DFT results

formula  system  method  remark  result
vacancy-compensated Ni-doped Pca2₁ ZrO₂, Ni on 3.12% of cation sites and vacancies on 1.56% of O sites  unstressed, one Zr₃₁NiO₆₃ SQS, uniform polarization inversion, SA-type oxygen displacement across the cation planes, Pbcm structure on the path  DFT (LDA)  not checked against measurements  ferroelectric switching energy barrier 131.3 meV per formula unit; energy difference between the reversed and initial states at fixed dopant positions 0.0 meV per formula unit; spontaneous polarisation along c, taken as half the switched charge 66.0 μC cm⁻²
HfO₂ (Pca2₁)  (101) film, biaxial strain ε = -2%, uniform switching, spacer layer becoming polar and polar layer becoming spacer  DFT-r2SCAN  not checked against measurements  ferroelectric switching energy barrier 34.7 meV per formula unit; spontaneous polarisation along c, taken as half the switched charge 55.9 μC cm⁻²
wurtzite GaN with Sc on 8.33% of the cation sites  (0001) film at -2% biaxial strain, one quasi-random Ga44Sc4N48 cell, uniform polarization reversal through the layered hexagonal structure  DFT-r2SCAN  not checked against measurements  ferroelectric switching energy barrier 603.8 meV per formula unit; energy difference between the reversed and initial states at fixed dopant positions 0.0 meV per formula unit
wurtzite AlN with Ge on 6.25% of the cation sites and compensating vacancies on 2.08% of the cation sites  stress-free, one quasi-random Al44Ge3N48 cell, lowest unconstrained path found for polarization reversal in 48 formula units  DFT (LDA)  not checked against measurements  ferroelectric switching energy barrier 81.8 meV per formula unit
Lu,Ta-codoped polar orthorhombic ZrO₂ (Pca2₁) with 6.25% Lu and 6.25% Ta on the cation sites  at zero stress, one Zr₂₈Lu₂Ta₂O₆₄ SQS realization, spatially uniform switching, roles of polar and spacer layers exchanged  HSE06 on r2SCAN+rVV10 geometries  not checked against measurements; the band's highest image may be no saddle; may be too low, as this method's own top may lie elsewhere; another path to the same state is lower  ferroelectric switching energy barrier 29.6 meV per formula unit
wurtzite GaN:Zr with 12.5% cation-site substitution and 4.17% of cation sites vacant for charge compensation  zero stress, one Ga₄₀Zr₆N₄₈ SQS supercell, coherent switching path through the planar layered-hexagonal structure  r2SCAN+rVV10  not checked against measurements  ferroelectric switching energy barrier 313.3 meV per formula unit; energy difference between the reversed and initial states at fixed dopant positions 2.9 meV per formula unit; spontaneous polarisation along c, taken as half the switched charge 120.5 μC cm⁻²
wurtzite AlN with Sc on 16.7% of the cation sites  (0001) film at +1% biaxial strain, one quasi-random Al40Sc8N48 cell, lowest unconstrained path found for polarization reversal in 48 formula units  DFT-r2SCAN  not checked against measurements  ferroelectric switching energy barrier 70.6 meV per formula unit
vacancy-compensated Pb-doped Pca2₁ ZrO₂, Pb on 3.12% of cation sites and vacancies on 1.56% of O sites  zero stress, single Zr₃₁PbO₆₃ SQS, lowest-energy unconstrained switching path found, 32 f.u. reversed  HSE06 on r2SCAN+rVV10 geometries  not checked against measurements  ferroelectric switching energy barrier 37.6 meV per formula unit
hexagonal wurtzite ZnO with 4.17% oxygen deficiency in the form of uncompensated vacancies  stress-free conditions, Zn₄₈O₄₆ computational cell, 48 formula units reversing polarization by the lowest-barrier unconstrained path located  DFT (LDA)  not checked against measurements  ferroelectric switching energy barrier 62.8 meV per formula unit
polar orthorhombic (Pca21) ZrO2 with Ga on 6.25% of the cation sites and compensating vacancies on 1.56% of the O sites  stress-free, one quasi-random Zr30Ga2O63 cell, uniform polarization reversal with the polar and spacer layers swapping roles  r2SCAN+rVV10  not checked against measurements  ferroelectric switching energy barrier 29.4 meV per formula unit; energy difference between the reversed and initial states at fixed dopant positions 22.1 meV per formula unit; spontaneous polarisation along c, taken as half the switched charge 43.3 μC cm⁻²
cation–anion codoped Pca2₁ HfO₂ (Ta on 12.5% of cation sites, N on 6.25% of anion sites)  zero stress, single Hf₂₈Ta₄O₆₀N₄ SQS, lowest-energy unconstrained switching path found, 32 f.u. reversed  r2SCAN+rVV10  not checked against measurements  ferroelectric switching energy barrier 60.6 meV per formula unit
polar orthorhombic (space group No. 29) ZrO₂ co-substituted with La (6.25% of cation sites) and Ce (3.12% of cation sites) plus compensating O-site vacancies (1.56% of O sites)  stress-free, one Zr₂₉La₂CeO₆₃ SQS, homogeneous ferroelectric reversal along the tetragonal-mediated path  DFT-PBEsol  not checked against measurements  ferroelectric switching energy barrier 31.7 meV per formula unit; energy difference between the reversed and initial states at fixed dopant positions 27.1 meV per formula unit; spontaneous polarisation along c, taken as half the switched charge 44.7 μC cm⁻²